First-principles data

According to PET-MAD-S 1.6 (machine-learned potential), BaSrPt2Al12 (I4/mmm) has a transverse sound velocity v_t of the polycrystalline aggregate of 3.206 km s⁻¹ and a Debye characteristic temperature from elastic data of 387.7 K. At the r2SCAN level, BaRa3F8 (Pm-3m) shows a transverse sound velocity v_t of the polycrystalline aggregate of 1.909 km s⁻¹ and a Debye characteristic temperature from elastic data of 229.9 K.